Simulation summary

formula & case & method & remark & C_Q (e²qQ/h) of ¹⁷O [MHz] & electric field gradient asymmetry parameter \\
\hline
glassy InGaZnO4 & O atom (bonded to 1 Ga and 2 Zn; to 2 Ga and 2 Zn without the defect; 2.67 Å from the defect) at an O vacancy (charge +2; the missing O was bonded to 1 In, 2 Ga and 1 Zn; nearest metals In at 2.3 Å, Zn at 2.3 Å, Ga at 2.4 Å, Ga at 2.7 Å and Ga at 2.9 Å) & r2SCAN & such values missed their lab check; a learned potential made the glass; includes a lasting rearrangement of the glass & -3.02 & 0.35 \\